DFT results

Compound, Symmetry, System, Theory, E_form [eV atom⁻¹], observed
Hf(CN2)2, C2/c, -, r2SCAN, -0.61, -
ThP₂Se₆, P4₂/m, -, r²SCAN+D4, -0.79, -
CsCrBr2Cl, P4/mbm, -, r²SCAN+U+rVV10, -1.55, -
Zr₅CuAs₃ (zirconium copper arsenide), P6₃/mcm, -, r2SCAN, -0.97, -
ReAlSi (rhenium aluminum silicide), I4mm, -, PBE, -0.46, -
zinc manganese oxide, I4₁/amd, -, PBE, -1.61, "formation enthalpy = -1337 kJ/mol (hetaerolite, 298.15 K)"
K2CoMnS4, Fddd, -, r2SCAN, -1.01, -
divanadium hydride, P4₂/mnm, -, r2SCAN, -0.12, -
Zr-Nb-Cd-Al compound Zr₅Nb₃Cd₂Al₄, Pmm2, -, r2SCAN, -0.31, -
Cu₂AlBS₄, I4̄2m, -, HSE06, -0.67, -
K2(OH)Br, P21/m, -, r2SCAN, -1.66, -
MnPtF₆ (manganese platinum fluoride), R3̄, -, r²SCAN+U, -2.13, -
Y-Ru-Ir-Ga compound YRuIrGa₂, P4/nmm, nonmagnetic calculation, PBE, -0.54, -
Zr₃Se₂Br₆, P3̄m1, -, r²SCAN+rVV10, -1.57, -
Rb2TlInTe4, I-42m, -, r²SCAN+rVV10, -0.78, -
La-Ni-Al compound LaNiAl₂, Cmcm, -, r2SCAN, -0.61, -